Calculated properties

tantalum metal (Ta) (space group Im-3m, No. 229) | DFT-PBEsol | DOS within ~0.4 eV of EF 1.324 states/eV per atom
ScZrCu2(110) (space group P4/mmm, No. 123), 6.8-Å-thick slab | DFT-PBEsol | γ_surf 1.59 J m⁻²
SrInAl2Sb(11-20) (space group P3m1, No. 156), 4.5-Å-thick slab | DFT-PBEsol | ionization potential 4.01 eV
NaInSeTe (space group C2/m), (100) surface, 8.0 Å film | HSE06@PBE | calculated minimum direct band gap 2.637 eV
ordered Sc0.25Al0.75N (space group Pm-3m, No. 221), neutral N vacancy (next to 6 Al), simulation box of 32 atoms | DFT (r2SCAN) | calculated largest energy gap near the Fermi level 2.580 eV | calculated highest occupied to lowest unoccupied eigenvalue gap 0.000 eV
SnCuS2 (space group P4mm, No. 99), freestanding sheet, 1L | DFT (LDA) (remark: doubtful) | electron work function 4.73 eV
cobalt diiodide (CoI2) (space group P-3m1, No. 164) | DFT (LDA) | DOS within ~0.2 eV of EF 0.891 states/eV per atom | average band velocity magnitude at EF 2.347 10⁵ m/s | spin polarisation of the electronic states near the Fermi level 86.75 % | maximum local spin moment 0.847 μB
tungsten diphosphide (WP2) (space group Cmc21, No. 36), (010) surface plane, 22.3-Å-thick slab | DFT-PBEsol | DOS within ~0.2 eV of EF 0.289 states/eV per atom